Calculated properties

We ran r²SCAN on HSE06 geometries on Mn_{B} in boron nitride (F-43m) (charge +1, spin 1/2, about D2d symmetry, nucleus: B with 4 N at 1.56 to 1.57 Å, 3.62 Å from the atom with the most spin, mean of 2 alike) and found that its CQ(¹¹B) is -0.12 MHz and its spin-up minus spin-down electron count in the atom's Voronoi cell is 0.000 electrons.